Q: What does r²SCAN give for La2Se6Tl3Y (space group C2/m)?
A: The formation energy is -1.65 eV per atom.